Computed values

Sc2PdGe (space group P21/m) / r2SCAN / theoretical energy band gap: 0.00 eV
Ti2NiPt (space group Pmmn) / r2SCAN / D(EF): 0.42 per eV per atom
PtI4 (space group Pbca) / r2SCAN+rVV10 / m*_DOS (electrons): 8.1 mₑ / effective density of states for electrons at room temperature: 5.8e+20 cm⁻³ / energy separation to the next conduction band: 0.00 eV / effective mass of a hole (m*h): 2.3 mₑ / density-of-states mass md* for holes: 2.2 mₑ / hole effective density of states (Nv) at room temperature: 8.3e+19 cm⁻³
HfMnSb2O8 (space group Cmmm, no. 65) / r2SCAN+U / E(VB) − E(VB−1) in the spin channel of the valence-band maximum: 0.12 eV